Computed values

Within r2SCAN+rVV10, the (210) surface of BiNaTe₂ (Fd-3m) is found to have a surface energy of 0.4 J/m².
The (11-21) surface of LaY3Rh3PtSbTe3 (P63mc) was studied in r2SCAN+rVV10, where its surface energy equals 1.2 J/m².
Within r2SCAN, the (221) surface of GaNiMg₂ (F-43m) (no spin) is found to have a surface energy of 0.8 J/m².
The (10-11) surface of Ni₄SiP₇ (R3) (another cut, no spin) was studied in r2SCAN, where its surface energy equals 1.1 J/m².